Simulation summary

Cs$_2$SrMnI$_5$Br [I4mm]
functional: DFT-LDA
remark: doubtful: it includes the strain energy of another functional's geometry
alloy formation enthalpy from the Fm$\bar{3}$m parent compounds Cs$_2$SrMnBr$_6$ and Cs$_2$SrMnI$_6$: 2.343 meV per atom